r2SCAN+U predicts that alpha-PbO2-type MnF2 has a bulk modulus divided by modulus of rigidity of 3.18, a longitudinal wave velocity of 5.36 km s⁻¹, a transverse elastic wave velocity vt of 2.52 km s⁻¹, a mean sound speed of 2.84 km s⁻¹, a Debye temperature TD of 360 K and a minimum lattice thermal conductivity κ_min of 1.1 W/m-K. Measurements on MnF2 (rutile, P42/mnm) find a longitudinal speed of sound of 5.738 km/s (298 K, isotropic Hill average from single-crystal elastic constants, resonance), a transverse speed of sound of 2.841 km/s (300 K, Hill average of single-crystal constants, pulse ultrasonic) and a Debye temperature of 397.6 K (298 K, from elastic constants, from Hill average sound velocities at room temperature, resonance). r2SCAN+U predicts that tetragonal Sn2FeCaO6 (P4_2/nmc, no. 137) has an iron 3d occupation number per atom of 6.1, a mean energy of the filled iron 3d states measured from the valence band edge of -3.48 eV, a tin 5s occupation number per atom of 0.6, a mean energy of the filled tin 5s states measured from the valence band edge of -8.00 eV, a tin 5p occupation number per atom of 0.9 and a mean energy of the filled tin 5p states measured from the valence band edge of -5.38 eV. DFT-r2SCAN predicts that monoclinic Ni2Zr4S (C2/m, no. 12) has a ⟨V_Bader⟩(Zr) of 16.6 Å^3, a ⟨V_Bader⟩(Ni) of 20.6 Å^3 and a ⟨V_Bader⟩(S) of 20.4 Å^3. DFT-r2SCAN gives Y2Co12As7 (P-6) a heat of formation of -0.38 eV/atom. DFT-r2SCAN predicts that monoclinic PdRuLa4 (C2/c, no. 15) has a μ0M of 0.021 T and an electron spin polarisation at εF of -2 %. r2SCAN+U gives rhombohedral Mn4ZnF10 (R-3m, no. 166) an electric field gradient Vzz at Zn of -1.53 ×10²¹ V/m², an EFG asymmetry parameter η at the Zn site of 0.10, an absolute value of eQV_zz/h at the zinc nucleus of 4.51 MHz and a highest pure quadrupole resonance frequency of zinc of 1.35 MHz. DFT-r2SCAN gives rhombohedral Cr3Cu2AsS8 (R-3m, no. 166) a net spin moment of 0.56 μ_B/atom. DFT-r2SCAN predicts that monoclinic GaRh2La2 (C2/c, no. 15) has a ⟨V_Bader⟩(La) of 22.3 Å^3, a ⟨V_Bader⟩(Rh) of 22.9 Å^3 and a ⟨V_Bader⟩(Ga) of 19.8 Å^3. r2SCAN with spin–orbit coupling gives Cs3TiCl7 (P4/mbm) a magnitude of the valence-band spin splitting of 0.00 meV, a valence-band spin-splitting coefficient α of 0.00 eV Å, a CB spin splitting of 0.00 meV and a conduction-band spin-splitting coefficient α of 0.00 eV Å. r2SCAN+rVV10 gives triclinic C15H12AgF3N4O3S (P-1, no. 2) a ⟨V_Bader⟩(Ag) of 21.5 Å^3, a ⟨V_Bader⟩(C) of 10.3 Å^3, a ⟨V_Bader⟩(O) of 18.2 Å^3, a ⟨V_Bader⟩(N) of 17.0 Å^3, a ⟨V_Bader⟩(H) of 5.3 Å^3 and a ⟨V_Bader⟩(S) of 4.8 Å^3. DFT-r2SCAN predicts that tetragonal Mg4CaGe2 (P4_2/mnm, no. 136) has a density of states at the Fermi level of 0.32 per eV per atom. r2SCAN+U predicts that rhombohedral FeCuLa2O6 (R-3, no. 148) has a μ0M of 0.30 T. DFT-r2SCAN gives tetragonal RhCoYSi2 (I-4m2, no. 119) a shortest Co–Si distance of 2.33 Å, a shortest Rh–Si distance of 2.33 Å and a shortest Y–Si distance of 3.05 Å. r2SCAN+U+rVV10 predicts that monoclinic TiTl3Br6 (P2_1/c, no. 14) has an average spin moment ms per Ti site including the moments it induces of 1 μB. r2SCAN+rVV10 gives monoclinic C6H2KN3O7 (P2_1/m, no. 11) a ⟨V_Bader⟩(K) of 18.8 Å^3, a ⟨V_Bader⟩(C) of 9.0 Å^3, a ⟨V_Bader⟩(O) of 15.1 Å^3, a ⟨V_Bader⟩(N) of 7.2 Å^3 and a ⟨V_Bader⟩(H) of 5.0 Å^3. DFT-r2SCAN predicts that monoclinic Cu2Pt4Rh3 (C2/m, no. 12) has an electric field gradient Vzz at Cu of 0.26 ×10²¹ V/m², an EFG asymmetry parameter η at the Cu site of 0.50, an absolute value of eQV_zz/h at the copper nucleus of 1.39 MHz and a highest pure quadrupole resonance frequency of copper of 0.722 MHz. r2SCAN+rVV10 gives rhombohedral La8P3OSe4 (R-3m, no. 166) an ε2^inter(0.5 eV) of 40, an ε2^inter(0.75 eV) of 14, an ε2^inter(1 eV) of 8.4, an ε2^inter(1.25 eV) of 3.6, an ε2^inter(1.5 eV) of 2.2 and an ε2^inter(2 eV) of 1.3. DFT-r2SCAN gives monoclinic Sn2Ga4In (C2/c, no. 15) a plasma frequency of 4.79 eV, an RMS Fermi velocity of 8.83 ×10⁵ m/s, a product of resistivity and mean free path of 20.6 ×10⁻¹⁶ Ω m², a plasma frequency along the direction where it is lowest of 2.47 eV, a largest principal plasma frequency of 7.11 eV and a ρλ product along the best axis of 10.2 ×10⁻¹⁶ Ω m². DFT-r2SCAN gives Na2CuAlAs2 (Ibam) a valence-band separation Ev1 − Ev2 of 0.37 eV. DFT-HSE06 predicts that Ag3MnSc3Se8 (R-3m) has a calculated energy band gap of 0.15 eV. DFT-r2SCAN gives La5Sn3N (P63/mcm) a reflectance at 450 nm of 45 %, a reflectance at 550 nm of 46 %, a reflectance at 633 nm of 44 % and a reflectance at 650 nm of 43 %. DFT-r2SCAN predicts that tetragonal AuRh4La2Sb3 (P-4m2, no. 115) has a gold 5d occupation number per atom of 9.6, a centroid of the occupied Au 5d PDOS (EF = 0) of -4.69 eV, an antimony 5s occupation number per atom of 1.5, a centroid of the occupied Sb 5s PDOS (EF = 0) of -10.26 eV, an antimony 5p occupation number per atom of 3.3 and a centroid of the occupied Sb 5p PDOS (EF = 0) of -3.82 eV. DFT-r2SCAN predicts that rhombohedral Ga2Ni3Te2 (R-3m, no. 166) has a K0 of 37 GPa. DFT-r2SCAN gives orthorhombic ZnTi2B2 (Cmmm, no. 65) an absolute value of eQV_zz/h at the zinc nucleus of 1.08 MHz, a highest pure quadrupole resonance frequency of zinc of 0.325 MHz, an electric field gradient Vzz at B of 0.46 ×10²¹ V/m², an EFG asymmetry parameter η at the B site of 0.47, an absolute value of eQV_zz/h at the boron nucleus of 0.447 MHz and a highest pure quadrupole resonance frequency of boron of 0.231 MHz.